Computed values

- Ba3 O9 Ru2 Sn1 (space group Cmmm): SevenNet-l3i5 (machine-learned potential) bulk modulus K 154 GPa
- K1 La1 O6 Ti2 (space group Amm2), +2% [001] uniaxial strain: HSE06 hybrid DFT computed VBM–CBM gap 3.73 eV
- ordered Cd0.5Hg0.5ClBr (space group P21/m): PET-OMat-S+D3(BJ) (machine-learned potential) arithmetic mean of the Voigt and Reuss shear moduli 6.38 GPa, VRH-averaged elastic modulus E 17.11 GPa
- Ag1 Co2 Sn1 (space group Pmm2): MACE-MPA-0 (machine-learned potential) atomic volume 15.1 A^3/atom